Simulation summary

* YTa2Ge2 (I4/mmm): r²SCAN formation energy -0.6 eV per atom
* SrLaAuO3 (Cmcm): r²SCAN formation energy -2.5 eV per atom
* C2H6Te2 (C2/c): r2SCAN+rVV10 formation energy -0.1 eV per atom
* ferroaxinite (Al2FeCa2HSi4BO16): r2SCAN+U formation energy -3.0 eV per atom
* monoclinic Na2CeCO7P (P21/m, monoclinic): r2SCAN+U formation energy -2.6 eV per atom
* tetragonal Al4GaBa2Ge3 (P-4m2, tetragonal): r²SCAN formation energy -0.4 eV per atom
* trigonal Hf6C (P-31m, trigonal): r²SCAN formation energy -0.3 eV per atom
* monoclinic Ga2Na7P5 (P21/m, monoclinic): r²SCAN formation energy -0.5 eV per atom
* Pd9CuAl2 (P4/mmm): r²SCAN formation energy -0.4 eV per atom
* tetragonal Ru2CrNb3 (P4/mmm, tetragonal): r²SCAN formation energy -0.2 eV per atom
* tetragonal SnCo5Mn2B2 (P4/mbm, tetragonal): r²SCAN formation energy -0.1 eV per atom
* GdRuSi (P4/nmm): r²SCAN formation energy -0.9 eV per atom
* monoclinic NpCrRb2S4 (P2/m, monoclinic): r2SCAN+rVV10 formation energy -1.5 eV per atom
* cubic Al2Sc6ON (Fm-3m, cubic): r²SCAN formation energy -1.4 eV per atom
* CsFe2P6O18 (C2/m): r2SCAN+U formation energy -2.3 eV per atom
* rhombohedral TcBaF6 (R-3, rhombohedral): r²SCAN formation energy -3.2 eV per atom
* cubic Cs2LiCmAt6 (Fm-3m, cubic): r2SCAN+rVV10 formation energy -1.4 eV per atom
* monoclinic AuHf4Sb (C2/m, monoclinic): r²SCAN formation energy -0.4 eV per atom
* C16H14N2OS (P21): r2SCAN+rVV10 formation energy 0.0 eV per atom
* orthorhombic Cu4ErBa2O8 (Cmmm, orthorhombic): r²SCAN formation energy -1.9 eV per atom
* tetragonal Ti2BaP2O (P4/mmm, tetragonal): r²SCAN formation energy -1.8 eV per atom
* monoclinic FeNaCl3 (P21/m, monoclinic): r2SCAN+U+rVV10 formation energy -1.5 eV per atom
* monoclinic Co2Mg3Sc4 (P2/m, monoclinic): r²SCAN formation energy -0.1 eV per atom
* monoclinic Au3V4Ta2C3 (C2/c, monoclinic): r²SCAN formation energy -0.5 eV per atom
* rhombohedral Fe17Dy2N3 (R-3m, rhombohedral): r²SCAN formation energy -0.3 eV per atom
* cubic Ir6Y2B (Fm-3m, cubic): r²SCAN formation energy -0.7 eV per atom
* orthorhombic PdRu6V5 (Immm, orthorhombic): r²SCAN formation energy -0.2 eV per atom
* Mg3Ir4Ge4 (Immm): r²SCAN formation energy -0.4 eV per atom
* Li2Cu2(SO4)3 (C2/c): r2SCAN+U formation energy -1.6 eV per atom
* Sc8P3NSe4 (R-3m): r²SCAN formation energy -1.8 eV per atom
* orthorhombic Zr3Ca5F22 (P21212, orthorhombic): r²SCAN formation energy -4.2 eV per atom
* triclinic C18H11BrCl2N2O (P-1, triclinic): r2SCAN+rVV10 formation energy 0.0 eV per atom